DFT results

Crystal  Functional  Remark  Result
L12 Zr3Al  r2SCAN  -  energy given off on taking up solid Al 1.16 eV per Al atom; mass that the first step takes up as Al 11.2 %
Cmcm YGe3(010) on Pm-3m TiRu(110), fit 2  r2SCAN+rVV10  -  work of separation 3.71 J/m²; shortest distance across 2.43 Å; contact potential 0.323 eV
hexagonal NbSe2 (0001)/cubic TiPtGe (110) interface  r2SCAN+rVV10  this method failed a lab check: work of separation  work of separation 1.74 J/m²
Ge0.71875Si0.28125/Ge0.875Si0.125 heterojunction (substrate: Ge(001))  HSE06 + SOC  -  electron barrier from the first layer into the second 0.130 eV; hole barrier from the first layer into the second -0.0929 eV; theoretical first layer's gap 0.774 eV; theoretical second layer's gap 0.811 eV